Calculated properties

Crystal	Symmetry	Case	Theory	Calculated energy gap [eV]
CdₓMg₁₋ₓSe (x = 0.486)	F4̄3m	chemically disordered alloy	HSE06	2.50